TASK run on InGaAl2Sb2As2 [Cm, no. 8] finished: direction-averaged hole mass mh (harmonic mean) = 0.164 m₀
DFT (r2SCAN) run on Cs2HgSe [Fm-3m] (remark: doubtful) finished: direction-averaged hole mass mh (harmonic mean) = 1.073 m₀
DFT (r2SCAN) run on SrHfF6 [Fm-3m, no. 225] (remark: doubtful) finished: direction-averaged hole mass mh (harmonic mean) = 6.218 m₀
EV93 run on LiCaBN2 [I-4m2, no. 119] (remark: doubtful) finished: direction-averaged hole mass mh (harmonic mean) = 3.638 m₀
DFT (PBEsol) run on CdGa2O4 [Imma, no. 74] finished: direction-averaged hole mass mh (harmonic mean) = 1.201 m₀, Voigt–Reuss–Hill shear modulus = 65.65 GPa, polycrystalline Young's modulus (Hill) = 175.1 GPa, ω_max(Γ) of the simulation cell = 663.8 cm-1, Poisson's ratio (Voigt–Reuss–Hill average) = 0.333, polycrystalline longitudinal sound velocity = 6.313 km s⁻¹
revTPSS run on Al2CN2O2 [P63/mmc, no. 194] finished: direction-averaged hole mass mh (harmonic mean) = 1.357 m₀
DFT (r2SCAN) run on CsKLi2ZrTe4 [P2, no. 3] finished: direction-averaged hole mass mh (harmonic mean) = 0.746 m₀
MVS run on Ba3Ag2Cd2As4 [P-3m1] finished: direction-averaged hole mass mh (harmonic mean) = 0.195 m₀
DFT (r2SCAN) run on Rb4BiAsSb4 [Fmm2, no. 42] finished: direction-averaged hole mass mh (harmonic mean) = 0.362 m₀
DFT (PBEsol) run on Ti2Pt2GaSb [I-42d, no. 122] finished: direction-averaged hole mass mh (harmonic mean) = 0.827 m₀, Voigt–Reuss–Hill shear modulus = 58.99 GPa, polycrystalline Young's modulus (Hill) = 156.8 GPa, C11 = 211.4 GPa, C12 = 125.7 GPa
DFT (PBEsol) run on K2Cd2OSe2 [C2/m] finished: direction-averaged hole mass mh (harmonic mean) = 0.514 m₀, Voigt–Reuss–Hill shear modulus = 13.33 GPa, polycrystalline Young's modulus (Hill) = 34.27 GPa, ω_max(Γ) of the simulation cell = 565.8 cm-1, Poisson's ratio (Voigt–Reuss–Hill average) = 0.285, polycrystalline longitudinal sound velocity = 3.118 km s⁻¹
DFT (PBEsol) run on Cd2GeTe4 [I-4, no. 82] finished: direction-averaged hole mass mh (harmonic mean) = 0.137 m₀
rVV10 run on HfP2O6F2 [P-3m1, no. 164] (remark: doubtful) finished: direction-averaged hole mass mh (harmonic mean) = 2.251 m₀
SOGGA run on CsLuInF7 [Amm2, no. 38] (remark: doubtful) finished: direction-averaged hole mass mh (harmonic mean) = 6.015 m₀
rMS-RPBEl run on MgSiO3 [R3c, no. 161] finished: direction-averaged hole mass mh (harmonic mean) = 1.830 m₀
DFT (r2SCAN) run on LuBiO2S [P3m1] finished: direction-averaged hole mass mh (harmonic mean) = 0.626 m₀
TM run on AlGaS5 [I-4] (remark: doubtful) finished: direction-averaged hole mass mh (harmonic mean) = 0.764 m₀
r2SCAN+D3(BJ) run on NaH2I [P21/m, no. 11] (remark: doubtful) finished: direction-averaged hole mass mh (harmonic mean) = 1.281 m₀
DFT-LDA run on Pb2CdSe3 [P-3m1, no. 164] finished: direction-averaged hole mass mh (harmonic mean) = 0.304 m₀
DFT (r2SCAN) run on SrSnSeTe [Pmm2, no. 25] finished: direction-averaged hole mass mh (harmonic mean) = 0.130 m₀
r2SCAN+rVV10+SOC run on W2Mo2Se5Te3 [P3m1, no. 156] finished: direction-averaged hole mass mh (harmonic mean) = 1.132 m₀
DFT (PBEsol) run on Ca2SbI [R-3m, no. 166] finished: direction-averaged hole mass mh (harmonic mean) = 0.455 m₀, Voigt–Reuss–Hill shear modulus = 16.15 GPa, polycrystalline Young's modulus (Hill) = 40.62 GPa, C11 = 54.37 GPa, C12 = 18.49 GPa
EV93 run on K2SnPbF6 [Pm, no. 6] (remark: doubtful) finished: direction-averaged hole mass mh (harmonic mean) = 2.658 m₀
TASK run on CuCNTe [R3m, no. 160] finished: direction-averaged hole mass mh (harmonic mean) = 0.374 m₀